Calculated properties

With optB88-vdW//rev-vdW-DF2, we obtain for the bond scission of adsorbed NHNH that gives NHN* and H* on copper (111) (remark: not checked against measurements) a reaction energy (each species adsorbed separately) of 0.35 eV. Calculations on decomposition of adsorbed Mo(PF2)2(PF3)3 to adsorbed Mo(PF2)(PF3)3 and adsorbed PF2 on the Mo(110) surface with optB88-vdW//rev-vdW-DF2 (remark: this method puts whole depositions too far uphill; a bond is so stretched that an adsorbate may be little more than its pieces) yield a reaction energy (each species adsorbed separately) of -0.09 eV. With optB88-vdW//r²SCAN+rVV10, we obtain for the reaction C4H12NSi* + H2 → C4H13NSi + H* at a full inhibitor layer of bis(dimethylamino)dimethylsilane (bound by SiMe2(NMe2)2 + H* → SiC4H12N* + C2H7N; 2.0 per nm²) on non-crystalline TiO2 with 4.1 surface OH groups per square nanometer (simulation cell cross-section 1.46 nm²) (remark: r2SCAN+rVV10 missed its lab check on layers' densities and losses; one patch of a glass that a learned potential made) a reaction energy (from the separated reactants to the adsorbed products) of 0.87 eV, a reaction energy (from the separated reactants to the separated products) of 2.25 eV and a desorption energy of the gaseous product of 1.37 eV. With optB88-vdW//rev-vdW-DF2, we obtain for the elementary step Rh(acac)2* → Rh(CH3C(O)CHC(CH2)O)(acac)* + H* over Rh(211) (acac: acetylacetonate) (remark: this method puts whole depositions too far uphill) a reaction energy (each species adsorbed separately) of -0.36 eV. Calculations on the reaction RuCp2 → C10H9Ru* + H* (by C-H scission, on the surface's metal atoms; RuCp2 = bis(cyclopentadienyl)ruthenium) on 0.25 ML O(hcp)/Ru(0001) in the (2×2) phase (simulation cell cross-section 1.01 nm²) with r²SCAN+rVV10 (remark: not checked against measurements) yield a reaction energy (from the separated reactants to the adsorbed products, with the surface annealed) of -1.12 eV. Calculations on the reaction [C4H7O2]* + Hf(NMe2)4 → NMe2* + [C4H7O2]Hf(NMe2)3 (Hf(NMe2)4 = tetrakis(dimethylamido)hafnium) at a full inhibitor layer of butanoic acid (bound by nPrCOOH + NH2* → C4H7O2* + NH3; 4.3 per nm²), less one molecule per cell, on a-Si3N4 with 4.3 NH2/nm² and 4.3 NH/nm² (simulation cell cross-section 1.16 nm²) with rev-vdW-DF2//r²SCAN+rVV10 (remark: not checked against measurements; its edge-sharing tetrahedra may be unusually reactive; one patch of a glass that a learned potential made; the slab has a lower form) yield a reaction energy (from the separated reactants to the adsorbed products) of -1.13 eV and a reaction energy (from the separated reactants to the separated products) of -0.38 eV. With RPBE//rev-vdW-DF2, we obtain for the reaction TiI4* + AlH2* → AlH2I* + TiI3* on Al-terminated Al3Ti(110) (remark: this method puts whole depositions too far uphill) a reaction energy (each species adsorbed separately) of -0.40 eV. Calculations on the reaction Hf(NMe2)4 → HfC8H24N4(H)* (in which the surface's O-H bond parts, with what it took from the surface in brackets; Hf(NMe2)4 = tetrakis(dimethylamido)hafnium) at a full inhibitor layer of pivalic acid (bound by tBuCOOH + OH* → C5H9O2* + H2O; 3.3 per nm²) on amorphous HfO2 with 6.7 OH per nm² (1.19 nm² cell) with rev-vdW-DF2//r²SCAN+rVV10 (remark: not checked against measurements; a product has no bond to the surface, and might desorb; one patch of a glass that a learned potential made) yield a reaction energy (from the separated reactants to the adsorbed products) of 0.68 eV. With r²SCAN+rVV10, we obtain for the reaction Hacac → acac* + H* (by O-H scission, with the H going to the surface's N; Hacac = acetylacetone (enol)) on TiN(100) (clean surface) (simulation cell cross-section 1.16 nm²) (remark: not checked against measurements) a reaction energy (from the separated reactants to the adsorbed products) of -1.64 eV. Calculations on the reaction [C6H17N2Si]* + HfCl4 → Cl* + [C6H17N2Si]HfCl3* at a full inhibitor layer of bis(dimethylamino)dimethylsilane (bound by SiMe2(NMe2)2 → SiC6H17N2* + ½ H2; 0.7 per nm²) on bare cobalt(0001) (simulation cell cross-section 1.47 nm²) with r²SCAN+rVV10 (remark: not checked against measurements; other bonds change too) yield a reaction energy (from the separated reactants to the adsorbed products) of -1.68 eV. Calculations on SiCl2I2(ads) → SiCl2I(ads) + I(ads) on Si-terminated Mo3Si(110) with r²SCAN+rVV10//rev-vdW-DF2 (remark: not checked against measurements) yield a reaction energy (each species adsorbed separately) of -0.42 eV. With optB88-vdW//r²SCAN+rVV10, we obtain for the reaction O-[C3H9Si]* + RuCp2 → O-Ru(C5H5)* + [C3H9Si]C5H5 (RuCp2 = bis(cyclopentadienyl)ruthenium) at a full inhibitor layer of (dimethylamino)trimethylsilane (bound by SiMe3(NMe2) + H* → SiC3H9* + C2H7N; 2.8 per nm²), less one molecule per cell, on non-crystalline SiO2 with 4.1 surface OH groups per square nanometer (simulation cell cross-section 1.45 nm²) (remark: not checked against measurements; one patch of a glass that a learned potential made; the slab has a lower form) a reaction energy (from the separated reactants to the adsorbed products) of 1.82 eV and a reaction energy (from the separated reactants to the separated products) of 3.11 eV.